compound  symmetry  system  method  remark  result
a single Cu adatom at a B step (with a triangular microfacet), with Ag in every second site of its edge, of Cu(111)  -  -  transition-state theory on PBEsol with r²SCAN+rVV10's prefactor  the same calculation in r2SCAN+rVV10 missed its lab check on barriers; the adatom is metastable, as it's lower once it enters or rearranges the surface; the added element's arrangement is assumed; the prefactor is assumed, and may be tenfold off; only a scale, as the barrier is under 3 kT  rate per path of descending the step by exchange (250 °C) 2.1e+11 s⁻¹; rate per path of descending the step by exchange (400 °C) 3.5e+11 s⁻¹
Si2Cl6/NiSi(010) (Ni/Si-terminated, axis convention b < a < c)  -  -  detailed balance with unit sticking on rev-vdW-DF2  this method missed its lab check on binding energies  log10 of the desorption rate constant in s⁻¹ (200 °C) 11.9; log10 of the desorption rate constant in s⁻¹ (300 °C) 12.7; log10 of the desorption rate constant in s⁻¹ (400 °C) 13.2
gas-phase dissociative ionization e⁻ + SiF3(NEt2) → SiF3⁺ + NEt2 + 2 e⁻  -  -  PBE0-D3(BJ)//ωB97X-D3(BJ)  not checked against measurements  thermochemical threshold energy at 0 K 13.53 eV
isolated system of one neutral calcium atom and one neutral hafnium atom  -  lowest electronic state found, head-on collision, by centre-of-mass energy  scalar-relativistic r²SCAN  not checked against measurements  distance of closest approach (at 300 eV) 0.837 Å; distance of closest approach (at 1000 eV) 0.605 Å; distance of closest approach (at 3000 eV) 0.4313 Å
amorphous multicomponent oxide with In, Ga and Zn cations in a mole ratio of 3:2:1  -  In atom (bonded to 5 O at 2.06 to 2.30 Å), defect-free, quenched sample 2  LAK on r²SCAN geometries  such values missed their lab check, which had only other elements; a learned potential made the glass  quadrupole coupling C_Q of ¹¹⁵In 340 MHz
gaseous TaOI  -  name: iodooxotantalum  CCSD(T)//ωB97X-D3(BJ)  not checked against measurements; a ground state's spin is unsure  vertical ionization energy 7.72 eV; adiabatic ionization energy 7.61 eV; adiabatic electron affinity 2.05 eV
substitutional nitrogen impurity (N_O) in amorphous In-Ga-Zn-O of composition In:Ga:Zn = 2:3:1  -  at an O site originally bonded to Ga at 1.84 Å, Ga at 1.85 Å, In at 2.16 Å  HSE06 hybrid DFT  a learned potential made the glass; not checked against measurements, and a related check on crystals missed; one site in one model  reaction energy of filling the O vacancy (negative if favourable) (from ½N2, charge 0 when empty and -1 when filled, Fermi level at the conduction band minimum) -0.42 eV; reaction energy of filling the O vacancy (negative if favourable) (from ½N2, charge +2 when empty and -1 when filled, Fermi level at the conduction band minimum) -0.85 eV
reaction NiH(tmeda)Cl* → Ni(tmeda)Cl* + H* on Al/Ni-terminated NiAl(110)  -  tmeda: tetramethylethylenediamine  harmonic transition-state theory on r²SCAN+rVV10//rev-vdW-DF2  the same calculation in rev-vdW-DF2 missed its lab check on barriers; further bonds break past the saddle  log10 of the forward rate constant in s⁻¹ (200 °C) 8.6; log10 of the forward rate constant in s⁻¹ (300 °C) 9.4; log10 of the forward rate constant in s⁻¹ (400 °C) 10.0; log10 of the backward rate constant in s⁻¹ (300 °C, per site at unit coverages) 10.2
lone Sr atom on a substrate-free pristine hexagonal bilayer SiO2 membrane  -  -  r²SCAN+rVV10  not checked against measurements  barrier to pass through the sheet from where it lands 1.68 eV
hydroxylated m-HfO2(-111) slab with 2.3 singly coordinated and 2.3 bridge-bonded OH groups per nm² of surface  -  C atom (bonded to 3 H and N; one of 8 alike) of intact adsorbed Hf(NMe2)4, coverage 0.76 per nm²  r²SCAN ΔSCF on r²SCAN+rVV10 geometries  its lab check passed, but had no case like this; at best metastable, as a reacted form is lower  core-level C 1s binding energy (from the vacuum level of the adsorbate-free surface, calibrated to one measured line) 290.22 eV
Si–Si bond cleavage in the SiGe cluster model SiH2(OH)-Si(SiH3)2GeH3 by F⁻ in aqueous solution  -  3 further explicit waters, etchant at 1 mol/L, associative path  ωB97M-V/C-PCM//B3LYP-D4  this method missed its lab check  Gibbs energy of the reactant complex relative to the separated reactants (25 °C) 21.4 kJ/mol; Gibbs energy of the first transition state relative to the separated reactants (Si-F forms, 25 °C) 31.7 kJ/mol; Gibbs energy of the first intermediate relative to the separated reactants (adduct, 25 °C) 26.2 kJ/mol; Gibbs energy of the second intermediate relative to the separated reactants (with the bond broken and a new group on the center, 25 °C) 0.0 kJ/mol; Gibbs energy of the third transition state relative to the separated reactants (H transfer, 25 °C) 20.1 kJ/mol; Gibbs energy of the product complex relative to the separated reactants (25 °C) -52.1 kJ/mol
amorphous In-Ga-Zn oxide (In:Ga:Zn = 2:1:2)  -  O atom (bonded to 3 In and 1 Zn at 1.97 to 2.32 Å), defect-free, quenched sample 2  r²SCAN with semicore states  such values missed their lab check; a learned potential made the glass  quadrupole coupling C_Q of ¹⁷O -1.11 MHz
dissociative attachment of a free electron to SiHCl3 (gas phase, products SiCl3⁻ and H)  -  -  ωB97M-V//ωB97X-D3(BJ)  not checked against measurements  thermochemical threshold energy at 0 K 0.90 eV
1L-Ga2S3 (α-In2Se3 type)  -  at +2% biaxial strain, in a form with sixfold metals and the middle anion moved along a lattice vector, on the polar form's lattice  GGA-PBEsol  not checked against measurements  energy relative to the polar form 94.22 meV per 5-atom cell
Si3Ge (space group P-4m2) with 12.5% of the Ge atoms replaced by Al (1.5×10²¹ cm⁻³)  -  ordered alloy, periodic array of neutral dopants, at the undoped r2SCAN lattice, no spin-orbit coupling  HSE06 on r²SCAN geometries  not checked against measurements  number of free holes per dopant 1; calculated band gap of the undoped host 0.905 eV
amorphous multicomponent oxide with In, Ga and Zn cations in a mole ratio of 2:2:1  -  In atom (bonded to 5 O; to 4 O without the defect; 2.64 Å from the defect) at interstitial H (charge -1; as a hydroxyl; nearest metals In at 2.6 Å, In at 2.6 Å, In at 2.7 Å, Ga at 2.8 Å and In at 2.8 Å)  LAK on r²SCAN geometries  such values missed their lab check, which had only other elements; a learned potential made the glass; it may ionize in a larger cell; metals trap two of the electrons, and in HSE06 such forms are almost never as stable as charge +1  quadrupole coupling C_Q of ¹¹⁵In -320 MHz
gas-phase dissociative electron attachment e⁻ + SbCl2(NHMe) → SbCl2 + NHMe⁻  -  -  PBE0-D3(BJ)//ωB97X-D3(BJ)  not checked against measurements  thermochemical threshold energy at 0 K 2.26 eV
dissociative attachment of a free electron to AlOF2 (gas phase, products AlF2⁻ and O)  -  -  ωB97M-V//ωB97X-D3(BJ)  not checked against measurements  thermochemical threshold energy at 0 K 2.56 eV
CoBe12  I4/mmm  r2SCAN structure  LAK + Boltzmann transport with a constant relaxation time  the same calculation in r2SCAN missed its lab check on Hall coefficients for a constant mean free path  ordinary weak-field Hall coefficient at 295 K (negative if electron-like) (field along a) 7.12 ×10⁻¹⁰ m³/C; ordinary weak-field Hall coefficient at 295 K (negative if electron-like) (field along c) -1.01 ×10⁻¹⁰ m³/C; ordinary weak-field Hall coefficient at 295 K (negative if electron-like) (averaged over directions) 4.41 ×10⁻¹⁰ m³/C
clean Si(001)-2×1 with one Sb atom at the nearest top-layer site of the same type, not bonded to the site  -  reaction SiH3CH3(g) → SiH2CH3* + H* (dissociative adsorption) at the two atoms of one dimer (bare Si and bare Si), 2.36 nm² cell  r²SCAN+rVV10  -  length of the new Si-Si bond in the product 2.34 Å; length of the new H-Si bond in the product 1.49 Å
amorphous In-Ga-Zn oxide (In:Ga:Zn = 5:1:3)  -  O atom (bonded to 2 In and 2 Zn; 3.42 Å from the defect) at an O vacancy (charge 0; the missing O was bonded to 2 In, 1 Ga and 1 Zn; nearest metals In at 1.6 Å, In at 2.0 Å, Zn at 2.5 Å, Ga at 2.8 Å and Zn at 3.6 Å)  LAK on r²SCAN geometries  such values missed their lab check; a learned potential made the glass  quadrupole coupling C_Q of ¹⁷O -1.86 MHz
InGaZnO4  P2/m  zinc antisite on the indium site, Ga and Zn ordered in rows, charge -1, on the In site with 6 O at 2.15 to 2.21 Å, atom: Zn with 6 O at 2.09 to 2.22 Å, part of the defect  r2SCAN meta-GGA  -  Bader charge of Zn (ground state) 1.36 e; change in the Bader charge of Zn (from the perfect crystal) 0.03 e
reactant-complex minimum on the gas-phase potential energy surface for CH3CH2SH + Si(O)(OSiH3)3 → CH2CH2SH + Si(OH)(OSiH3)3  -  doublet; second reactant: a molecular model of a non-bridging oxygen, which is an Si-O radical; surface modeled: silica  PW6B95-D3(BJ)//ωB97X-D3(BJ)  not checked against measurements  enthalpy at 298 K relative to the separated reactants -73.7 kJ/mol
gaseous VS⁺  -  triplet, cation of: vanadium monosulfide  ωB97X-D3(BJ)  -  Hirshfeld charge on the V atom 0.97 e; Hirshfeld charge on the S atom 0.03 e; Hirshfeld spin population on the V atom 2.65; Hirshfeld spin population on the S atom -0.65
gas-phase reaction CH2ICHO → CH2CO + HI  -  -  PBE0-D3(BJ)//ωB97M-V  the same calculation in ωB97M-V missed its lab check on main-group barriers  activation enthalpy at 298 K (one step) 196.4 kJ/mol
thermal ALD of ruthenium on Ru(10-15) with ruthenocene as the precursor and H2O as the co-reactant  -  doses: 10 Pa for 2 s then 100 Pa for 10 s, with 5 s purges  a mean-field microkinetic model on optB88-vdW//rev-vdW-DF2 (worse than guessing on published processes)  this model missed its lab check; every site acts as a step edge in the model; the precursor already loosens a ligand as it lands; the model has no sink for the precursor's carbon, so any that stays limits growth; self-limited growth  net Ru growth per cycle (200 °C) 0.30 atoms/nm²; net Ru growth per cycle (300 °C) 2.1 atoms/nm²; net Ru growth per cycle (400 °C) 3.0 atoms/nm²
amorphous MoO3 with 4.1 OH per nm² (a model of molybdenum's native oxide), carrying the product of O-H* + MoO2Cl2 → O-MoO2Cl* + HCl  -  reaction MoO2Cl* + H2 → MoHO2* + HCl, 1.46 nm² cell  rev-vdW-DF2//r²SCAN+rVV10  not checked against measurements; an approximate top, which may be no true saddle; one patch of a glass that a learned potential made; the precursor's own reaction is doubtful  activation barrier (from the adsorbed state) 1.29 eV; transition-state energy (relative to the separated reactants) 1.24 eV
the gas-phase dissociative electron attachment e⁻ + Zr(MeCp)2Me → Zr(MeCp)2⁻ + CH3  -  -  r²SCAN-D4//ωB97X-D3(BJ)  not checked against measurements  thermochemical threshold energy at 0 K 2.25 eV
extra rhodium atom in organosilicate glass (SiCOH) in which every Si bears one methyl group  -  charge -1, Fermi level at mid-gap, mean over cells' lowest sites  r²SCAN+rVV10 on r²SCAN geometries  not checked against measurements; the glass is a bond-switching model  solution energy (against bulk Rh) 4.62 eV; solution energy (against a free Rh atom) -1.17 eV
a-SiO2 slab with 4.1 surface OH per nm²  -  reaction O-H* + Hf(NO3)4 → O-Hf(NO3)3* + HNO3 at a full inhibitor layer of bis(dimethylamino)dimethylsilane (bound by SiMe2(NMe2)2 + H* → SiC4H12N* + C2H7N; 2.1 per nm²), less one molecule per cell,, 1.45 nm² cell, gas at 10 Pa  transition-state theory on rev-vdW-DF2//r²SCAN+rVV10  not checked against measurements; one patch of a glass that a learned potential made; the reference layer relaxed to a lower form; the slab has a lower form; with estimated vibrations  log10 of the net rate per site in s⁻¹, ignoring competing reactions (150 °C) 0.6; log10 of the net rate per site in s⁻¹, ignoring competing reactions (250 °C) 0.2; log10 of the net rate per site in s⁻¹, ignoring competing reactions (350 °C) -0.3
amorphous InGaO_x (In/Ga = 2/1)  -  O atom (bonded to 3 In and 1 Ga; 3.07 Å from the defect) at an O vacancy (charge 0; the missing O was bonded to 1 In and 2 Ga; nearest metals Ga at 2.0 Å, In at 2.1 Å, Ga at 2.3 Å, In at 2.4 Å and In at 3.2 Å)  r2SCAN meta-GGA  such values missed their lab check; a learned potential made the glass  quadrupole coupling C_Q of ¹⁷O 2.28 MHz; field-gradient asymmetry η 0.82
interstitial H in amorphous In-Zn oxide (In:Zn = 1:5)  -  150-atom sample no. 6, Fermi level at the conduction band minimum, against ½H2  r2SCAN meta-GGA  a learned potential made the glass; not checked against measurements; the trap may ionise in a larger cell; includes a lasting rearrangement of the glass  formation energy at the most stable site (charge -1, as a hydroxyl beside two trapped electrons) 0.71 eV